First-principles data

ZnTe [F-43m], Be on Zn's site / HSE / only stable charge: 0.00 e
GeO$_2$ (amorphous), one H2 molecule, min.-energy site, 1 cell, d(center–nearest atom) = 3.03 Å in pristine glass, min. contact d(H···O) = 2.83 Å / r²SCAN on r²SCAN+rVV10 geometries (remark: not checked against measurements; a learned potential made the glass) / solution energy (from the free gas, negative if bound): -0.04 eV
Mo(C$_6$H$_6$)$_2$ adsorbate on the clean (110) surface of molybdenum, non-dissociative adsorption, θ = 0.89 nm⁻² / rev-vdW-DF2 (remark: the same calculation in r2SCAN+rVV10 missed its lab check; partly dissociated, with a bond stretched by over 18%) / adsorption energy (negative if bound): -4.18 eV
HCOOH* dissociation to CHOH* and O* on the Ru(10$\bar{1}$5) surface at a Cp precoverage of 1.8 nm⁻², slab cell with a surface area of 1.69 nm² / optB88-vdW//rev-vdW-DF2 (remark: not checked against measurements) / reaction energy (each species adsorbed separately): -0.87 eV
incoming B atom adsorbed on Rh(111) with 23.5 B per nm² already on the surface, slab cell with a surface area of 1.57 nm² / rev-vdW-DF2 (remark: the surface itself rearranges; the layer has a lower arrangement that the search missed; the search may have missed a lower arrangement of the layer) / net Bader charge on the adsorbate: -0.09 e / work function change on adsorption: -0.02 eV / highest harmonic wavenumber of the adsorbate: 991 cm-1
gaseous 2-C4F8, name: (E)-octafluoro-2-butene / G0W0@ωB97X-D3(BJ)//ωB97X-D3(BJ) / binding energy of occupied level 7 (counted from the highest, with levels of like energy grouped): 17.6 eV / binding energy of occupied level 8 (counted from the highest, with levels of like energy grouped): 17.9 eV / binding energy of occupied level 9 (counted from the highest, with levels of like energy grouped): 18.4 eV / binding energy of occupied level 10 (counted from the highest, with levels of like energy grouped): 19.6 eV
4H-SiC, Ca$_\text{Si}$, 4H polytype, charge +1, spin 3/2, on the quasi-cubic site of Si, about Cs symmetry, nucleus: Si with 4 C at 1.86 to 1.89 Å, 1.86 Å from the atom with the most spin, mean of 6 alike / DD-PBE0 on HSE06 geometries (remark: a state with opposed spins is lower; the ground state is unsure) / net spin on the atom (in its Voronoi cell): 0.003 electrons
transition state of the gas-phase ligand exchange Co(acac)2 + SiCl4 → Co(acac)Cl + SiCl3OC(CH3)(CHC(CH3)(O)), quartet path, step 2 of 2; acac: acetylacetonate / ωB97X-D3(BJ) / Co-O distance (bond that the reaction breaks): 2.06 Å / Co-O Mayer bond order (bond that the reaction breaks): 0.43 / Si-Cl distance (bond that the reaction breaks): 2.70 Å / Si-Cl Mayer bond order (bond that the reaction breaks): 0.36 / Co-Cl distance (bond that the reaction forms): 2.26 Å / Co-Cl Mayer bond order (bond that the reaction forms): 0.66
Si, (Au$_\text{Si}$–S$_\text{Si}$) defect complex, global-minimum configuration found for each charge state / HSE / change in formation energy at a hydrostatic volume change of -1.5% (charge -1, Fermi level at the valence band top): 13 meV / change in formation energy at a hydrostatic volume change of +1.5% (charge -1, Fermi level at the valence band top): -20 meV / change in formation energy at -1% strain under uniaxial stress along [110] in the most favourable orientation (charge -1, Fermi level at the valence band top): -75 meV / change in formation energy at +1% strain under uniaxial stress along [110] in the most favourable orientation (charge -1, Fermi level at the valence band top): -52 meV
CoAl intermetallic [Pm$\bar{3}$m], He trapped at a vacancy of Al / RPBE on rescaled r²SCAN geometries (remark: not checked against measurements; run without spin, though r2SCAN would give the crystal moments) / log10 of the vacancies per host atom needed to trap half of the He (100 °C): -48.0 / log10 of the vacancies per host atom needed to trap half of the He (400 °C): -26.5 / log10 of the vacancies per host atom needed to trap half of the He (800 °C): -16.6
fully dehydroxylated α-quartz SiO$_2$(0001) (siloxane-terminated), band of the Si-N stretch of N bonded to two C and Si (mixed with the symmetric N-C stretch of CH3 bonded to N; motion of the slab's own bonds; one mode per cell) at the reacting site after the step SiMe3(NMe2) → SiMe3* + NMe2*, 1.4 nm² per periodic cell / rev-vdW-DF2 (remark: such values missed their lab check in r2SCAN+rVV10; the product may have lower forms; less sure, as it couples to atoms that were held) / harmonic wavenumber: 677 cm-1
gallium nitride GaN, Ag$_\text{i}$, charge +2, spin 1/2, about Cs symmetry, nucleus: N with 3 Ga at 1.90 to 2.01 Å and 1 Ag at 2.07 Å, with the most spin / r²SCAN on HSE06 geometries (remark: in a test radical the isotropic part was over 25% off the all-electron value) / isotropic ¹⁴N hyperfine coupling a: 40.8 MHz / axial ¹⁴N hyperfine coupling b (A∥ = a + 2b): 27.2 MHz
pristine Cu(111), surface Cu atom (bonded to H and 9 Cu, and to Sb of the adsorbate; 0.1 Å above the adsorbate-free surface's top heavy atom; one of 2 alike) beside reacted SbH3 (split into H2Sb (on Cu) and H (on Cu)), surface coverage 1.14 nm⁻² / r²SCAN ΔSCF on r²SCAN+rVV10 geometries (remark: its lab check passed, but had no case like this; other products may be lower) / core-level Cu 2p3/2 binding energy (from the Fermi level, calibrated to one measured line): 932.99 eV / core-level Cu 2p3/2 binding-energy shift (relative to the substrate's own line): 0.18 eV / initial-state part of the Cu 2p3/2 shift (relative to the substrate's own line): 0.19 eV / final-state (screening) part of the Cu 2p3/2 shift (relative to the substrate's own line): -0.01 eV
clean AlSb (110), neutral In atom on Al's site, in-plane supercell area 1.61 nm² / r²SCAN+rVV10 / mean length of the In atom's bonds to the host (in the top atomic layer): 2.79 Å / mean length of the In atom's bonds to the host (in the second atomic layer): 2.83 Å / mean length of the In atom's bonds to the host (in the third atomic layer): 2.80 Å / mean length of the In atom's bonds to the host (in the fourth atomic layer): 2.79 Å / mean length of the In atom's bonds to the host (in the sixth atomic layer): 2.79 Å
amorphous In-Ga-Zn oxide (In:Ga:Zn = 5:1:3), O atom (bonded to 3 In and 1 Zn; 2.49 Å from the defect) at an O vacancy holding one H (charge -1; as H on metal; the missing O was bonded to 4 In; nearest metals In at 1.7 Å, In at 1.8 Å, In at 2.2 Å, In at 2.4 Å and Zn at 3.2 Å) / r²SCAN (remark: such values missed their lab check; a learned potential made the glass; it may ionize in a larger cell; metals trap two of the electrons, and in HSE06 such forms are almost never as stable as charge +1) / quadrupole coupling C_Q of ¹⁷O: 1.88 MHz / field-gradient asymmetry η: 0.45
In$_2$O$_3$ (amorphous), reaction In-O + H2 → In-H + H-O of one molecule with one In-O bond, at a typical 2.24 Å In–O bond (attacked In with CN = 6 to O, leaving O bound to 4 In, angles 97°, 99° and 111° to the bond), final state / r²SCAN+rVV10 (remark: a learned potential made the glass; other bonds change too; reducing the cations instead may be far more favourable) / distance from the attacked In to the leaving O: 3.30 Å / distance from the attacked In to the molecule's attacking H: 1.83 Å / distance from the molecule's attacking H to the transferred H: 3.03 Å / distance from the leaving O to the transferred H: 0.99 Å